Computed values

| Formula | Symmetry | Method | Result |
|---|---|---|---|
| orthorhombic Al$_2$B$_2$Fe$_3$ | Cmmm | r2SCAN meta-GGA | √⟨u²⟩ per Cartesian component for Fe at 298 K 0.059 Å; √⟨u²⟩ per Cartesian component for Al at 298 K 0.068 Å; √⟨u²⟩ per Cartesian component for B at 298 K 0.064 Å |
| triplite FMn$_2$O$_4$P | - | r2SCAN+U | √⟨u²⟩ per Cartesian component for Mn at 298 K 0.091 Å; √⟨u²⟩ per Cartesian component for P at 298 K 0.070 Å; √⟨u²⟩ per Cartesian component for O at 298 K 0.096 Å; √⟨u²⟩ per Cartesian component for F at 298 K 0.130 Å |
| triclinic F$_{12}$Sb$_2$Sr | P$\bar{1}$ | r2SCAN+rVV10 | √⟨u²⟩ per Cartesian component for Sr at 298 K 0.124 Å; √⟨u²⟩ per Cartesian component for Sb at 298 K 0.099 Å; √⟨u²⟩ per Cartesian component for F at 298 K 0.134 Å |
| orthorhombic AuS$_3$SnY | Pnma | r2SCAN meta-GGA | √⟨u²⟩ per Cartesian component for Y at 298 K 0.101 Å; √⟨u²⟩ per Cartesian component for Au at 298 K 0.126 Å; √⟨u²⟩ per Cartesian component for Sn at 298 K 0.119 Å; √⟨u²⟩ per Cartesian component for S at 298 K 0.105 Å |
| Ba4Te3Se | Cmmm | r2SCAN+rVV10 | √⟨u²⟩ per Cartesian component for Ba at 298 K 0.112 Å; √⟨u²⟩ per Cartesian component for Te at 298 K 0.111 Å; √⟨u²⟩ per Cartesian component for Se at 298 K 0.116 Å |
| MgHg3Te4 | I-42m | r2SCAN+rVV10 | √⟨u²⟩ per Cartesian component for Mg at 298 K 0.156 Å; √⟨u²⟩ per Cartesian component for Hg at 298 K 0.206 Å; √⟨u²⟩ per Cartesian component for Te at 298 K 0.152 Å |
| Rb2AgVSe4 | Fddd | r2SCAN+rVV10 | √⟨u²⟩ per Cartesian component for Rb at 298 K 0.183 Å; √⟨u²⟩ per Cartesian component for Ag at 298 K 0.173 Å; √⟨u²⟩ per Cartesian component for V at 298 K 0.122 Å; √⟨u²⟩ per Cartesian component for Se at 298 K 0.152 Å |
| hexagonal PtSnY | P$\bar{6}$2m | r2SCAN meta-GGA | √⟨u²⟩ per Cartesian component for Y at 298 K 0.079 Å; √⟨u²⟩ per Cartesian component for Pt at 298 K 0.080 Å; √⟨u²⟩ per Cartesian component for Sn at 298 K 0.074 Å |
| double perovskite NdO$_6$Sr$_2$Ta | - | r2SCAN meta-GGA | √⟨u²⟩ per Cartesian component for Sr at 298 K 0.091 Å; √⟨u²⟩ per Cartesian component for Nd at 298 K 0.070 Å; √⟨u²⟩ per Cartesian component for Ta at 298 K 0.059 Å; √⟨u²⟩ per Cartesian component for O at 298 K 0.096 Å |
| orthorhombic BaBrI | Pnma | r2SCAN+rVV10 | √⟨u²⟩ per Cartesian component for Ba at 298 K 0.123 Å; √⟨u²⟩ per Cartesian component for I at 298 K 0.131 Å; √⟨u²⟩ per Cartesian component for Br at 298 K 0.126 Å |
| GaAl2Te3 | C2/m | r2SCAN+rVV10 | √⟨u²⟩ per Cartesian component for Ga at 298 K 0.124 Å; √⟨u²⟩ per Cartesian component for Al at 298 K 0.126 Å; √⟨u²⟩ per Cartesian component for Te at 298 K 0.123 Å |
| tetragonal FeMnO$_6$Sb | P4$_2$nm | r2SCAN+U | √⟨u²⟩ per Cartesian component for Mn at 298 K 0.051 Å; √⟨u²⟩ per Cartesian component for Fe at 298 K 0.060 Å; √⟨u²⟩ per Cartesian component for Sb at 298 K 0.050 Å; √⟨u²⟩ per Cartesian component for O at 298 K 0.070 Å |